Computed values

Al2S2IBr (Cm), +1.2% shear strain between [010] and [100] / rVV10 / lowest ω_opt(Γ) (< 0 if imaginary): 36.78 cm^-1